harmonic transition-state theory on rev-vdW-DF2 predicts that WCl5* dissociation into WCl4* and Cl* on the Si-terminated (112) surface of tetragonal WSi2 with 18.5 preadsorbed W atoms per nm² (slab cell with a surface area of 1.24 nm²) (remark: this method missed its lab check on clean surfaces' barriers; an adsorbed state may be short-lived; it may split as it lands; the layer is metastable; the saddle is mainly another motion than the bond's breaking; may be too fast, as any rise to the separated fragments isn't counted; further bonds break past the saddle) has a lg(k_fwd/s⁻¹) at 200 °C of 11.6, a lg(k_fwd/s⁻¹) at 300 °C of 11.8 and a lg(k_fwd/s⁻¹) at 400 °C of 12.0. optB88-vdW//rev-vdW-DF2 predicts that the surface reaction MoCl5_ads → MoCl4_ads + Cl_ads on Mo(321) with 7.2 × 10¹⁴ cm⁻² of preadsorbed CO (slab cell with a surface area of 1.11 nm²) (remark: the same calculation in rev-vdW-DF2 missed its lab check on clean surfaces' barriers; the layer rearranges into a higher form than its reference, and a lower one may exist; it may split as it lands) has a barrier height from the adsorbed reactant to the transition state of 0.16 eV. HSE06+rVV10 on r2SCAN+rVV10 geometries gives Ca adatom on freestanding 1T-PtSe2 (monolayer) with an isolated Pt vacancy (remark: the same calculation in r2SCAN+rVV10 missed its lab check; the atom pulls one of the sheet's from its place) a ΔETS for atom permeation, referenced to the gas-phase atom of -3.42 eV and an ETS for penetration vs. adatom on the pristine sheet of -0.73 eV. r2SCAN+rVV10 gives Co_6 cluster on low-cristobalite SiO2(101) with 4.9 single silanol groups per square nanometre (energetically best arrangement flat on the substrate) (remark: may include a change of the surface itself; the flat form may be barely stable, or a saddle; the flat form isn't level) a shortest Co-Co bond length in the cluster of 2.24 Å, a shortest bond length to surface H of 1.98 Å, a Bader charge transfer from the cluster to the support (positive when the cluster loses electrons) of 0.31 e, a μ_spin(cluster), Hirshfeld of 12.0 μB and an adhesion energy relative to the free cluster frozen in its supported geometry (positive = bound) of 1.84 eV. HSE06 ΔSCF on r2SCAN+rVV10 geometries gives a surface Ti atom (bonded to 5 O, and to N of the adsorbate; 1.5 Å below the adsorbate-free surface's top heavy atom; one of 2 alike) beside the adsorbed product of the step O-H* + Zr(NMe2)4 → O-Zr(NMe2)3* + HNMe2 on hydroxylated anatase TiO2(001), with 4.7 terminal OH per nm² (coverage 0.78 per nm²) (remark: its lab check passed, but had no case like this; the real surface's full reconstruction is left out; its calibration, in a metal, may not carry over; the product may have lower forms; less sure, as electrons probably drifted into a level that the hole pulls down; less sure for a transition metal in a compound) a Ti 2p3/2 BE (vs. E_vac of the adsorbate-free surface, one-point calibration to experiment) of 463.41 eV. r2SCAN+rVV10 predicts that polar orthorhombic Hf0.5Zr0.5O2 (space group Pca2_1) with 9.38% of the cations replaced by La and 9.38% by V (0 GPa, Hf13Zr13La3V3O64 quasirandom supercell, single configuration, single domain, 1-axis on the long axis, 3-axis on the polarization vector as defined from cubic fluorite) (remark: the polar phase is strongly distorted; functionals disagree widely) has an e33^clamped-ion of 0.44 C/m2 and an internal-strain contribution to the piezoelectric constant e33 of -2.49 C/m2. DFT-LDA predicts that antipolar orthorhombic Pbca ZrO2 with cation fractions of 6.25% silicon and 6.25% tin (fully relaxed, single Zr28Si2Sn2O64 SQS) (remark: not checked against measurements) has a smallest pseudocubic lattice constant of 4.963 Å, an intermediate-length cell edge in the pseudocubic setting of 5.029 Å and a longest pseudocubic lattice parameter of 5.173 Å. HSE06 (partly with r2SCAN force constants) + T-matrix and Boltzmann transport gives a W-on-Si substitution (WSi) in 3C-carborundum in F-43m (q = +1, 1 unpaired spin, defect density 1e20 cm⁻³, RTA at 300 K without phonon-carrier scattering) (remark: the same calculation in r2SCAN missed its lab check on dopants that give free carriers; the defect's scattering is probably a little low; leaves out scattering by the defect's spin or reorientation; from a small supercell, whose images affect the defect strongly; the force constants are rough) a phonon frequency at 50% cumulative lattice thermal conductivity of 5.5 THz and a phonon MFP Λ at κ_cum/κL = 50% of 110 nm.